Calculated properties

| compound | symmetry | method | volume [A^3/atom] |
|---|---|---|---|
| hexagonal CsBa2 | P63/mmc | LDA | 67 |